Simulation summary

According to RPBE on r²SCAN geometries, one impact of a neutral 50 eV Ne atom on clean (-111) surface of monoclinic HfO2 (incident along the normal, on a line that passes 0.80 Å from O 1.2 Å below the top and 1.59 Å from Hf 1.2 Å below the top, slab at 0 K) (remark: not checked against measurements; one trajectory, not a mean) has a lasting ΔE: relaxed slab with Ne and whatever it lost, at rest, minus pristine slab and free Ne of 4.03 eV.